| crystal | symmetry | case | method | remark | defect formation energy [eV] |
|---|---|---|---|---|---|
| Hf6CN5 | P2/m | neutral vacant N site (Va_N) (site 1 of 3), 24-atom host supercell, chemical potentials taken from the elemental phases | r²SCAN+rVV10 | doubtful: it includes the strain energy of another functional's geometry | 4.09 |